Al(C2H5)2(hfac) adsorbed on Al/Cu-terminated θ-CuAl2(101), hfac: hexafluoroacetylacetonate; rev-vdW-DF2; maximum C-F bond length within the adsorbate 1.37 angstrom